First-principles data

Compound & Space group & Theory & Average distance from the Ta site to its 7 nearest neighbors [Å] \\
\hline
Zr2WTaSi4 & Pm & DFT (LDA) & 2.661 \\
zirconium tantalum silicide ZrTa$_{3}$Si$_{4}$ & Pm & DFT (r2SCAN) & 2.663 \\
hafnium tantalum silicide HfTa$_{3}$Si$_{4}$ & Pm & DFT-PBEsol & 2.646 \\
HfTaSiGe & Pm & DFT-PBEsol & 2.710 \\